DFT results

Calculations on the reaction CHCHCCC* → C2H2* + CCC* on Co/Si-terminated CoSi2(110) with rev-vdW-DF2 (remark: this method missed its lab check; a much lower path may exist) yield a forward activation barrier from the adsorbed reactant of 2.05 eV.
With optB88-vdW//rev-vdW-DF2, we obtain for the reaction Ru(CH3)Cp(CO)2* → RuCp(CO)2* + CH3* on Ru(0001) precovered with 1.9 (Cp) per nm² (supercell area of 1.59 nm²) (remark: the same calculation in rev-vdW-DF2 missed its lab check on clean surfaces' barriers) a forward activation barrier from the adsorbed reactant of 0.69 eV and a TS energy vs. gas-phase reactant of -2.05 eV.